Calculated properties

FeBr2F (C2/c) was studied in r2SCAN+U+rVV10, where its maximum local moment m_max equals 3.75 μ_B, its magnetization equals 0.00 T and its energetic preference for ferromagnetism over the lowest-lying alternative ordering equals -171 meV per magnetic atom.
Within r²SCAN, KGaO2 (P212121) is found to have an E_form of -2.05 eV atom⁻¹.
orthorhombic DyAgSe₂ (P2₁2₁2₁) was studied in r²SCAN, where its E_form equals -1.42 eV atom⁻¹.
Within r²SCAN, LiNbO3-type LiOsO3 (R3c) is found to have a net magnetization μ_0M due to spin canting of 0 mT.